crystal; space group; system; theory; remark; highest phonon wavenumber at q = 0 (without LO–TO splitting) [cm^-1]; experiment
C3FN; P21/m; -; rVV10; without LO-TO splitting; 2337; -
Cu3PS4; Pmn21; -0.5% biaxial strain in the (010) plane; r2SCAN; without LO-TO splitting; 500; unstrained Cu3PS4 (Pmn21): highest zone-centre phonon = 539 cm⁻¹ (298 K, A' mode, IR and Raman)
Ag2ScGaSe2Te2; #5; -; PET-MAD-S 1.6 (machine-learned potential); without LO-TO splitting; 276; -
NaYAs2O7; #5; -; r2SCAN; without LO-TO splitting; 913; -
PtPdAgIn; #47; -; PET-OMAD-S (machine-learned potential); without LO-TO splitting; 191; -
Cu4SnSiS6; #8; -; HSE06; without LO-TO splitting; 547; -
Hg2Zn3Se4Te; #160; under 6 GPa pressure; BEEF-vdW; without LO-TO splitting; 245; -
ZnHgSeTe; #156; ε_biax = -1.5% in the (001) plane; r2SCAN; without LO-TO splitting; 216; -
Ba3TaN3; Cmcm; -; PBEsol; without LO-TO splitting; 765; -
B2NP; #31; -; PET-OMAD-S (machine-learned potential); without LO-TO splitting; 995; -
Pd3CuAg2O6; #10; same cell size and shape as Pd3Ag2AuO6; PBEsol; without LO-TO splitting; 560; -
LiMnSb; P4/nmm; -; MACE-MPA-0 (machine-learned potential); "not the ground state; without LO-TO splitting"; 289; -